Calculations on Ag5Cl4Br (I4/mmm) with PBE yield an enthalpy of formation of -0.50 eV atom⁻¹. With WC, we obtain for HgPbSe₂ (P3m1) an enthalpy of formation of -0.21 eV atom⁻¹. With MACE-MPA-0 (machine-learned potential), we obtain for MoCoSi₄ (R-3m) an enthalpy of formation of -0.25 eV atom⁻¹. With MACE-MPA-0 (machine-learned potential), we obtain for NaReO₄ (sodium rhenate(VII)) (I4₁/amd) an enthalpy of formation of -1.95 eV atom⁻¹. Experiment gives NaReO4 (I41/a) a formation enthalpy of -1057.1 kJ/mol, or -1.826 eV/atom (298 K).